Computed values

| Formula | Space group | System | Theory | Remark | Result |
|---|---|---|---|---|---|
| P_Ti substitutional defect at the (131) twin boundary in C54-type TiSi2 | - | most stable site, one solute atom per 0.73 nm², with a the shortest axis and c the longest | r2SCAN | - | minimum P-Si distance from the solute 2.43 Å; minimum P-Ti distance from the solute 2.46 Å; net Bader charge of the P solute -1.15 e; site volume of the P solute from Voronoi tessellation 13.7 Å³ |
| clean (110) facet of W | - | MoO2Cl2 adsorbed on a full inhibitor layer of pyridine (bound by pyridine → C5H4N* + ½ H2; 4.7 per nm²), 1.48 nm² cell | transition-state theory on r2SCAN+rVV10 | not checked against measurements; it binds more strongly between the inhibitors; the adsorbed precursor is ionized, so this holds only at about one per cell; with estimated vibrations | activation energy for molecular desorption from the Arrhenius equation at 400 °C 0.87 eV; log10 of the pre-exponential factor for molecular desorption in s⁻¹ at 400 °C 16.4; lg(k_des/s⁻¹), molecular desorption, T = 250 °C 8.0; lg(k_des/s⁻¹), molecular desorption, T = 400 °C 9.9; lg(k_des/s⁻¹), molecular desorption, T = 550 °C 11.1 |
| L12 LaTl3 | No. 221 | r2SCAN structure | LAK | - | resistivity–mean free path product, constant-λ approximation 13.4 ×10⁻¹⁶ Ω m² |
| cubic CoSi | No. 198 | silicon-on-cobalt-site plus cobalt monovacancy pair | PBEsol | not checked against measurements | E_bind for Co vacancy and Si on Co's site (energy cost of separating the pair) 0.07 eV |